Formula  Case  Theory  Remark  Result
bare W(110) surface  reaction Si(OH)(OtBu)3 → Si(OtBu)3* + OH* (Si(OH)(OtBu)3 = tris(tert-butoxy)(hydroxy)silane) at a full inhibitor layer of (dimethylamino)trimethylsilane (bound by SiMe3(NMe2) → SiC5H14N* + ½ H2; 2.0 per nm²), less one molecule per cell,, 1.48 nm² supercell  r2SCAN+rVV10  -  Bader atomic charge of the Si atom taking part in the reaction, at the transition state 2.41 e; Bader atomic charge of the O atom taking part in the reaction, at the transition state -1.28 e
a-SiO₂ slab with 4.1 surface OH per nm²  reaction [C7H5O2]* + HfCl4 → Cl* + [C7H5O2]HfCl3 at a full inhibitor layer of benzoic acid (bound by PhCOOH + OH* → C7H5O2* + H2O; 3.4 per nm²), 1.45 nm² supercell  r2SCAN+rVV10  an unconfirmed saddle; one patch of a glass that a learned potential made; the slab has a lower form  Bader atomic charge of the Si atom taking part in the reaction, at the transition state 3.27 e; Bader atomic charge of the O atom taking part in the reaction, at the transition state -1.35 e; Bader atomic charge of the Hf atom taking part in the reaction, at the transition state 2.49 e; Bader atomic charge of the Cl atom taking part in the reaction, at the transition state -0.69 e